Ru2LaSrGe2 (P4mm, tetragonal), neutral ruthenium-site vacancy (V_Ru), periodic cell with 24 atoms; DFT-LDA; DOS within ~0.4 eV of EF 0.701 states/eV per atom